| compound | space group | theory | elastic Debye temperature θ_D [K] |
|---|---|---|---|
| hexagonal PdTiGe | P-6m2, #187 | DFT-PBEsol | 378.9 |
| cubic PbCo2Fe | Fm-3m, #225 | DFT-PBEsol | 241.6 |